1. Cr-Cu compound CrCu8 in I4/mmm, #139: DFT (r2SCAN) cell parameter a 7.660 Å, unit-cell edge length c 3.648 Å, crystal density 8.695 g cm⁻³, average nearest-neighbor distance 2.518 Å, minimum nearest-neighbour distance 2.506 Å
2. Mg-Sc-Ni compound MgScNi4 in F-43m, #216, Mn on the Ni site (MnNi), 1 out of 16: DFT (r2SCAN) cell parameter a 6.822 Å, ⟨d⟩ from the doped site to its 6 NNs 2.405 Å, relative change in volume per atom 1.587 %
3. Pt-Zn-Sn compound Pt2Zn3Sn2 in P6_3/mmc, #194, As on the Sn site (AsSn), 1 out of 12: DFT (r2SCAN) cell parameter a 4.329 Å, unit-cell edge length c 15.55 Å, ⟨d⟩ from the doped site to its 7 NNs 2.769 Å, relative change in volume per atom -0.612 %
4. Ba-Al compound Ba2Al in P-62m, #189: DFT (r2SCAN) cell parameter a 8.971 Å, unit-cell edge length c 5.657 Å
5. Pr2Pt2In in P4/mbm: DFT (PBEsol) cell parameter a 7.705 Å, unit-cell edge length c 3.755 Å, crystal density 11.72 g cm⁻³, average nearest-neighbor distance 2.883 Å, minimum nearest-neighbour distance 2.851 Å
6. yttrium cadmium selenide Y2CdSe4 in I4_1/amd, #141, P on the Se site (PSe), 1 out of 16: DFT (PBEsol) cell parameter a 8.170 Å, unit-cell edge length c 11.65 Å, ⟨d⟩ from the doped site to its 4 NNs 2.690 Å, relative change in volume per atom -0.645 %
7. Rh-Ni-Al compound RhNiAl2 in P4/mmm, #123: DFT (r2SCAN) cell parameter a 4.053 Å, unit-cell edge length c 9.216 Å
8. titanium niobium carbide TiNb2C2 in C2/c, #15: DFT (r2SCAN) cell parameter a 5.371 Å, b-axis lattice constant 9.432 Å, unit-cell edge length c 5.377 Å
9. Ti-Co-Ni compound TiCo4Ni in F-43m, #216: DFT (PBEsol) cell parameter a 6.491 Å, crystal density 8.314 g cm⁻³, average nearest-neighbor distance 2.418 Å, mean Ni–neighbor distance (16 nearest neighbors) 2.720 Å
10. kyanite (Al2SiO5), Pt on the Al site (PtAl) (site 4 of 4), 1 out of 8: hybrid DFT (HSE06) cell parameter a 5.692 Å, b-axis lattice constant 7.245 Å, unit-cell edge length c 7.923 Å, ⟨d⟩ from the doped site to its 6 NNs 2.080 Å, relative change in volume per atom 4.094 %
11. TaMo3S6Se2 in P-6m2, Cl substituting for Se, 1 in 8: r2SCAN+D3(BJ) cell parameter a 3.232 Å, unit-cell edge length c 24.95 Å, ⟨d⟩ from the doped site to its 3 NNs 2.522 Å, relative change in volume per atom -0.380 %
12. Hf9TiIn2 in P4/mmm, Zr substituting for Hf (site 2 of 4), 1 in 18: DFT (r2SCAN) cell parameter a 4.413 Å, unit-cell edge length c 13.24 Å, ⟨d⟩ from the doped site to its 12 NNs 3.123 Å, relative change in volume per atom 0.191 %
13. scandium iron carbide ScFeC2 in P4/nmm, #129: DFT (r2SCAN) cell parameter a 3.322 Å, unit-cell edge length c 7.489 Å, crystal density 5.015 g cm⁻³, average nearest-neighbor distance 1.771 Å, minimum nearest-neighbour distance 1.386 Å
14. Ta-Mo compound TaMo2 in P-3m1, #164, W on the Mo site (WMo) (next to 2 Mo and 6 Ta), 1 out of 24: DFT (r2SCAN) cell parameter a 4.518 Å, unit-cell edge length c 5.536 Å, ⟨d⟩ from the doped site to its 8 NNs 2.770 Å, relative change in volume per atom 0.036 %
15. zinc tantalum nitride ZnTa2N4 in Fd-3m, #227, C on the N site (CN), 1 out of 32: DFT (r2SCAN) cell parameter a 8.749 Å, ⟨d⟩ from the doped site to its 4 NNs 2.104 Å, relative change in volume per atom 0.716 %
16. titanium gallium carbide Ti10Ga6C in P-31m, #162, Ta on the Ti site (TaTi) (site 1 of 3), Ta doping level: 3.33%: DFT (r2SCAN) cell parameter a 7.585 Å, unit-cell edge length c 5.295 Å, ⟨d⟩ from the doped site to its 8 NNs 2.693 Å, relative change in volume per atom 0.155 %
17. Co-Pd-Ni compound Co2Pd5Ni4 in P2/m, #10: DFT (PBEsol) cell parameter a 6.591 Å, b-axis lattice constant 2.603 Å, unit-cell edge length c 8.137 Å
18. Si2S3 in R-3, #148: rev-vdW-DF2 cell parameter a 5.850 Å, unit-cell edge length c 20.35 Å, crystal density 2.517 g cm⁻³, average nearest-neighbor distance 2.316 Å, mean Si–neighbor distance (3 nearest neighbors) 2.331 Å
19. anatase TiO2 in I41/amd, Ru substituting for Ti, 1 in 10: DFT (r2SCAN) cell parameter a 3.803 Å, unit-cell edge length c 9.516 Å, ⟨d⟩ from the doped site to its 6 NNs 1.972 Å, relative change in volume per atom 0.597 %
20. MgHg4Te5 in Cm, Al substituting for Hg (site 3 of 4), 1 in 12: DFT (r2SCAN) cell parameter a 8.097 Å, b-axis lattice constant 4.666 Å, unit-cell edge length c 18.76 Å, ⟨d⟩ from the doped site to its 4 NNs 2.673 Å, relative change in volume per atom -0.355 %
21. manganese monoboride in Cmcm, #63, Rh on the Mn site (RhMn), 1 out of 12: DFT (r2SCAN) cell parameter a 3.006 Å, b-axis lattice constant 7.683 Å, unit-cell edge length c 2.958 Å, ⟨d⟩ from the doped site to its 7 NNs 2.239 Å, relative change in volume per atom 2.367 %
22. lanthanum platinum germanide La3Pt2Ge4 in C2/m, #12, Lu on the La site (LuLa) (site 2 of 2), Lu doping level: 11.1%: DFT (r2SCAN) cell parameter a 11.34 Å, b-axis lattice constant 4.348 Å, unit-cell edge length c 8.523 Å, ⟨d⟩ from the doped site to its 12 NNs 3.228 Å, relative change in volume per atom -1.691 %
23. Sr-Y-In compound SrY3In4 in P4/mmm, #123: DFT (r2SCAN) cell parameter a 5.397 Å, unit-cell edge length c 7.658 Å
24. ordered SnS0.5Se1.5 in Cm, #8: HSE06+D3 cell parameter a 25.98 Å, b-axis lattice constant 3.775 Å, unit-cell edge length c 6.526 Å, crystal density 5.426 g cm⁻³, average nearest-neighbor distance 2.635 Å, cell angle beta (conventional cell) 104.4 °